When O-doped wurtzite AlN with O on 6.25% of anion sites and charge-compensating vacancies on 2.08% of cation sites ((0001) film at -3% biaxial strain, Al47N45O3 cell, uniform polarization reversal through the layered hexagonal structure) is calculated with DFT-PBEsol, the Ps = ΔP/2 along the c axis is 144.7 μC cm⁻².
We ran DFT (LDA) on wurtzite AlN with B on 4.17% of the cation sites and Y on 4.17% of the cation sites (stress-free, one quasi-random Al44B2Y2N48 cell, uniform polarization reversal through the layered hexagonal structure) and found that its Ps = ΔP/2 along the c axis is 135.1 μC cm⁻².